- a-Ga-Zn-O (cation ratio Ga:Zn = 2:1), Zn atom (neighbours O at 1.85, 1.85 and 1.95 Å; nearest metal Zn at 2.96 Å; 2.29 Å from the defect) at an O vacancy (charge +2; the missing O was bonded to 2 Ga and 1 Zn; nearest metals Ga at 2.3 Å, Zn at 2.3 Å, Ga at 2.4 Å, Ga at 3.1 Å and Ga at 3.4 Å): r2SCAN ΔSCF (remark: not checked against measurements; a learned potential made the glass; without the cell's charged background, about 0.2 eV higher per unit of positive charge) Zn 2p chemical shift in binding energy, referenced to the average of all Zn sites in the defect-free film 0.25 eV
- a-Ga-Zn-O (cation ratio Ga:Zn = 1:2), Zn atom (neighbours O at 1.91, 1.97 and 2.03 Å; H at 1.66 Å; nearest metal Zn at 2.83 Å; 1.66 Å from the defect) at an O vacancy holding one H (charge +1; as H on metal; the missing O was bonded to 4 Zn; nearest metals Zn at 1.7 Å, Zn at 1.9 Å, Zn at 2.1 Å, Zn at 2.4 Å and Zn at 3.4 Å): HSE06 ΔSCF on r2SCAN geometries (remark: not checked against measurements; a learned potential made the glass; without the cell's charged background, about 0.2 eV higher per unit of positive charge) Zn 2p chemical shift in binding energy, referenced to the average of all Zn sites in the defect-free film 0.55 eV
- amorphous InGaZnO4 generated with a cooling rate of 3 K/ps, Zn atom (neighbours O at 1.91, 1.96 and 2.11 Å; H at 1.56 Å; nearest metal Ga at 2.88 Å; 1.56 Å from the defect) at an O vacancy holding one H (charge -1; as H on metal; the missing O was bonded to 1 In, 1 Ga and 1 Zn; nearest metals Ga at 1.6 Å, In at 1.9 Å, Zn at 1.9 Å, Ga at 3.2 Å and In at 3.5 Å): HSE06 ΔSCF on r2SCAN geometries (remark: not checked against measurements; a learned potential made the glass; metals trap two of the electrons, and in HSE06 such forms are almost never as stable as charge +1; includes a lasting rearrangement of the glass; without the cell's charged background, about 0.2 eV higher per unit of positive charge) Zn 2p chemical shift in binding energy, referenced to the average of all Zn sites in the defect-free film -0.12 eV
- amorphous 1:1:2 indium-gallium-zinc oxide, Zn atom (neighbours O at 1.97, 1.99 and 2.01 Å; H at 1.70 Å; nearest metal Zn at 2.60 Å; 1.7 Å from the defect) at an O vacancy with one H 4.8 Å away (charge -1; as H on metal; the missing O was bonded to 1 In and 2 Zn; the metals nearest to the vacant site are In at 1.4 Å, Zn at 2.0 Å, Zn at 2.5 Å, Zn at 3.1 Å and Zn at 3.3 Å): HSE06 ΔSCF on r2SCAN geometries (remark: not checked against measurements; a learned potential made the glass; metals trap two of the electrons, and in HSE06 such forms are almost never as stable as charge +1; without the cell's charged background, about 0.2 eV higher per unit of positive charge) Zn 2p chemical shift in binding energy, referenced to the average of all Zn sites in the defect-free film -0.01 eV
- a-In-Zn-O (cation ratio In:Zn = 1:5), Zn atom (neighbours O at 1.91, 1.94 and 2.03 Å; H at 1.65 Å; nearest metal Zn at 2.86 Å; 1.65 Å from the defect) at interstitial H (charge -1; as H on metal; nearest metals Zn at 1.7 Å, Zn at 1.7 Å, Zn at 2.1 Å, Zn at 2.6 Å and In at 3.1 Å): r2SCAN ΔSCF (remark: not checked against measurements; a learned potential made the glass; usually not the lowest form at this charge; without the cell's charged background, about 0.2 eV higher per unit of positive charge) Zn 2p chemical shift in binding energy, referenced to the average of all Zn sites in the defect-free film -0.09 eV
- a-In-Zn-O (cation ratio In:Zn = 1:2), metal atom (of those within 4 Å) whose 1s level changes most at an O vacancy (charge +2): LAK ΔSCF on r2SCAN geometries (remark: not checked against measurements; a learned potential made the glass; without the cell's charged background, about 0.2 eV higher per unit of positive charge; some sites include a lasting rearrangement of the glass) Zn 2p XPS binding-energy shift from the element's average in the defect-free film (mean over 22 Zn-occupied sites) 0.68 eV, lowest Zn 2p binding energy shift among 22 Zn sites with respect to the Zn average in the defect-free film -0.18 eV, ΔBE(Zn 2p) relative to the Zn mean in the defect-free film (max of 22 Zn sites) 1.26 eV, mean Zn 2p core-level binding-energy shift over the 15 sites bonded to 3 O (relative to the Zn mean in the defect-free film) 0.86 eV, mean Zn 2p core-level binding-energy shift over the 7 sites bonded to 4 O (relative to the Zn mean in the defect-free film) 0.29 eV
- amorphous In-Zn oxide (In:Zn = 1:3), metal atom (of those within 4 Å) whose 1s level changes most at interstitial H (charge +1): HSE06 ΔSCF on r2SCAN geometries (remark: not checked against measurements; a learned potential made the glass; without the cell's charged background, about 0.2 eV higher per unit of positive charge; some sites include a lasting rearrangement of the glass) lowest Zn 2p binding energy shift among 25 Zn sites with respect to the Zn average in the defect-free film -0.35 eV, ΔBE(Zn 2p) relative to the Zn mean in the defect-free film (max of 25 Zn sites) 1.02 eV, mean Zn 2p core-level binding-energy shift over the 5 sites bonded to 3 O (relative to the Zn mean in the defect-free film) 0.64 eV, mean Zn 2p core-level binding-energy shift over the 20 sites bonded to 4 O (relative to the Zn mean in the defect-free film) 0.16 eV
- amorphous In-Zn oxide (In:Zn = 2:1), Zn atom (neighbours O at 1.96, 1.97, 2.01 and 2.02 Å; nearest metal Zn at 2.75 Å; 2.35 Å from the defect) at interstitial H (charge +1; as a hydroxyl; nearest metals Zn at 2.3 Å, In at 2.6 Å, In at 2.7 Å, In at 2.7 Å and In at 2.8 Å): LAK ΔSCF on r2SCAN geometries (remark: not checked against measurements; a learned potential made the glass; the structure isn't a minimum in HSE06; without the cell's charged background, about 0.2 eV higher per unit of positive charge) Zn 2p chemical shift in binding energy, referenced to the average of all Zn sites in the defect-free film 0.36 eV